| formula | functional | result |
|---|---|---|
| C jump around site 13 at Si(001)/SiO2 (model B, path Se→Si⁴⁺→O, Se on one O site, Si-O-Si = 138° and 131°, strain ε = -6.0%) | PET-MAD (a learned potential) | ΔEf referenced to the same atom in the Si crystal 4.10 eV; energy after the jump minus energy before 0.875 eV |
| P migration along Si²⁺–O–Si³⁺ at the Si(001)/SiO2 interface under -1.2% strain (model B, across site 19, Si–O–Si angle 148°) | HSE06 (VASP, on relaxed structures) | ΔEf referenced to the same atom in the Si crystal 4.73 eV; energy after the jump minus energy before 0.167 eV |
| P hopping along Si⁰-C(for Si³⁺)-O at a Si(110)/SiO2 interface, model C (entry 40: Si-Si 2.34 Å, Si-O-Si 140°) | PET-MAD (a learned potential) | ΔEf referenced to the same atom in the Si crystal 1.79 eV; energy after the jump minus energy before -0.666 eV |
| interfacial F hop along Si(III)-O-Si(III) in Si(110)/SiO2 (model D, site 13, bridge angle 137°) | HSE06 (VASP, on relaxed structures) | ΔEf referenced to the same atom in the Si crystal -2.17 eV; energy after the jump minus energy before 0.274 eV |
| Si hopping along Si¹⁺-Si³⁺-O at a Si(110)/SiO2 interface, model C (entry 55: Si-Si 2.40 Å, Si-O-Si 142°) at -8.0% strain | PET-MAD (a learned potential) | ΔEf referenced to the same atom in the Si crystal 3.95 eV; E_mig 2.02 eV |
| Si jump via Si(0)–Sn_Si–O, with Sn at the Si(III) position, in (110) Si/SiO2 interface model D (entry no. 7: r_Si–Si = 2.23 Å, θ_Si–O–Si = 127°) | HSE06 (CP2K, on relaxed structures) | ΔEf referenced to the same atom in the Si crystal 0.649 eV; energy after the jump minus energy before 1.71 eV |
| B diffusion via Si⁰–Ge–O (substitutional Ge on the Si²⁺ site) at the SiO2/Si(001) interface (model A, entry 32, d(Si–Si) = 2.36 Å, ∠Si–O–Si = 142°) | PET-MAD (a learned potential) | ΔEf referenced to the same atom in the Si crystal 3.34 eV; energy after the jump minus energy before -1.68 eV |
| Ge migration along the O-Si⁴⁺-O path at the Si(110)/SiO2 interface (model D, around site 12, Si-O-Si angles 128° and 127°) | HSE06 | ΔEf referenced to the same atom in the Si crystal 3.88 eV; energy after the jump minus energy before 0.951 eV; E_mig 2.86 eV |
| gallium diffusion via the O–Si⁴⁺–O path around site 4 (∠Si–O–Si = 125° and 131°) in Si(001)/SiO2 interface model B | PET-MAD (a learned potential) | ΔEf referenced to the same atom in the Si crystal 2.31 eV; energy after the jump minus energy before 1.07 eV |
| Sb diffusion along Si⁴⁺–O–Si⁴⁺ in a-SiO2 (model A, crossing 14, ∠Si–O–Si = 130°) | PET-MAD (a learned potential) | ΔEf referenced to the same atom in the Si crystal 3.08 eV; energy after the jump minus energy before -0.207 eV |
| As hopping along O-Si⁴⁺-O at a Si(111)/SiO2 interface, model A (around 8: Si-O-Si 131° and 117°) | HSE06 | ΔEf referenced to the same atom in the Si crystal 3.77 eV; energy after the jump minus energy before -0.552 eV; E_mig 0.142 eV |
| O–Ge_Si–O hop of Si at Si(001)/SiO2 (model A, site 1, Ge at the Si⁴⁺ position, θ(Si–O–Si) = 118°, 132°) | PET-MAD (a learned potential) | ΔEf referenced to the same atom in the Si crystal 4.58 eV; energy after the jump minus energy before -2.14 eV |
| S migration along O–Si⁴⁺–CH2 (CH2 in place of O) in amorphous SiO2 (model E, around 31, Si–O–Si bond angles of 120° and 120°) | PET-MAD (a learned potential) | ΔEf referenced to the same atom in the Si crystal 1.33 eV; E_mig 1.29 eV |
| C hop via O-Si⁴⁺-O (Si(001)/SiO2 interface, model B, around site 32, ∠Si-O-Si 157°/152°, strain ε = +4.0%) | HSE06 (VASP, on relaxed structures) | ΔEf referenced to the same atom in the Si crystal 3.73 eV; energy after the jump minus energy before 0.478 eV |
| silicon atom jump along Si(0)-Si(II)-NH (NH substituted for O) at the interface between Si(001) and SiO2 (model A, entry 19, with Si-Si distance 2.35 Å and Si-O-Si angle 139°) | HSE06 | ΔEf referenced to the same atom in the Si crystal 4.04 eV; energy after the jump minus energy before -0.675 eV; E_mig 1.16 eV |
| O hopping along Si⁰-Si³⁺-NH(for O) at a Si(111)/SiO2 interface, model A (entry 55: Si-Si 2.34 Å, Si-O-Si 143°) at +1.0% strain | PET-MAD (a learned potential) | ΔEf referenced to the same atom in the Si crystal -1.16 eV; energy after the jump minus energy before 4.29 eV |
| Pb jump along Si¹⁺→O→Si⁴⁺ (crossing no. 28, θ(Si–O–Si) = 150°) in SiO2/Si(110) interface structure A strained by -0.1% | PET-MAD (a learned potential) | ΔEf referenced to the same atom in the Si crystal 0.722 eV; energy after the jump minus energy before 1.25 eV |
| N hopping along Si⁰-Ge(for Si³⁺)-S(for O) at a rough Si(001)/SiO2 interface (entry 19: Si-Si 2.35 Å, Si-O-Si 140°) | HSE06 | ΔEf referenced to the same atom in the Si crystal -0.732 eV; E_mig 2.19 eV |
| C hopping along Si⁰-Ge(for Si³⁺)-NH(for O) at a Si(110)/SiO2 interface, model D (entry 28: Si-Si 2.34 Å, Si-O-Si 139°) | PET-MAD (a learned potential) | ΔEf referenced to the same atom in the Si crystal 1.35 eV; energy after the jump minus energy before 1.74 eV |
| Pt migration along O-Si⁴⁺-O in a-SiO2 (model F, site 46, Si-O-Si angles 125° and 122°) | HSE06 (VASP, on relaxed structures, arrangements: 3) | ΔEf referenced to the same atom in the Si crystal 3.49 eV; energy after the jump minus energy before 0.395 eV |
| S hopping along O-Si⁴⁺-O in amorphous SiO2 with an oxygen vacancy (around 128: Si-O-Si 166° and 131°) | HSE06 | ΔEf referenced to the same atom in the Si crystal 0.0822 eV; energy after the jump minus energy before -0.273 eV; E_mig 2.11 eV |
| Al hopping along Si¹⁺-Si²⁺-O at a Si(110)/SiO2 interface, model A (entry 3: Si-Si 2.31 Å, Si-O-Si 128°) | PET-MAD (a learned potential) | ΔEf referenced to the same atom in the Si crystal -0.131 eV; E_mig 1.61 eV |
| O migration along Ge-SiH2-Si⁴⁺ (Ge replacing Si⁴⁺, SiH2 replacing O) in a-SiO2 at +2.0% strain (model C, across site 48, Si-O-Si angle 166°) | HSE06 | ΔEf referenced to the same atom in the Si crystal -0.0335 eV; energy after the jump minus energy before -0.680 eV |
| I migration along the O–Si⁴⁺–O path in a-SiO2 containing an oxygen vacancy (around site 3, Si–O–Si angles 115° and 144°) | PET-MAD (a learned potential) | ΔEf referenced to the same atom in the Si crystal -0.359 eV; E_mig 0.447 eV |
| Si⁰→Si²⁺→O migration step of B in the Si(001)/SiO2 interface structure (entry 54 of model A, with Si–Si = 2.40 Å and ∠(Si–O–Si) = 148°) | PET-MAD (a learned potential) | ΔEf referenced to the same atom in the Si crystal 2.43 eV; energy after the jump minus energy before -1.21 eV |
| As hopping along Ge(for Si³⁺)-NH(for O)-Si⁴⁺ at a Si(111)/SiO2 interface, model A (across 33: Si-O-Si 149°) at +0.4% strain | HSE06 (CP2K, on a learned potential's structure, spin orbit: False) | ΔEf referenced to the same atom in the Si crystal 3.09 eV; energy after the jump minus energy before 0.828 eV |
| O–Si⁴⁺–O pathway for oxygen migration around site 22 of the SiO2/Si(001) interface (model B, Si–O–Si bridge angles of 150° and 152°) | PET-MAD (a learned potential) | ΔEf referenced to the same atom in the Si crystal 4.48 eV; E_mig 0.412 eV |
| N hopping along Si¹⁺-Si³⁺-O at a Si(111)/SiO2 interface, model A (entry 29: Si-Si 2.34 Å, Si-O-Si 136°) at -8.0% strain | PET-MAD (a learned potential) | ΔEf referenced to the same atom in the Si crystal -1.55 eV; energy after the jump minus energy before 4.75 eV |
| N hopping along Sn(for Si⁰)-Ge(for Si³⁺)-S(for O) at a rough Si(001)/SiO2 interface (entry 19: Si-Si 2.35 Å, Si-O-Si 140°) | r2SCAN (CP2K, relaxed) | ΔEf referenced to the same atom in the Si crystal 0.373 eV; E_mig 1.06 eV |
| As hopping along Ge(for Si³⁺)-CH2(for O)-Si⁴⁺ at a Si(111)/SiO2 interface, model A (across 33: Si-O-Si 149°) at -5.0% strain | PET-MAD (a learned potential) | ΔEf referenced to the same atom in the Si crystal 2.72 eV; energy after the jump minus energy before 0.453 eV |
| Pd hopping along O-Si⁴⁺-O in amorphous SiO2, model D (around 18: Si-O-Si 116° and 148°) | PET-MAD (a learned potential) | ΔEf referenced to the same atom in the Si crystal 1.82 eV; E_mig 2.50 eV |
| elementary Si diffusion step via C-O-Si(4+) in Si(001)/SiO2 interface structure A with substitutional C at the Si(2+) position (crossing 3, 126° Si-O-Si angle) | PET-MAD (a learned potential) | ΔEf referenced to the same atom in the Si crystal 0.804 eV; energy after the jump minus energy before 1.28 eV |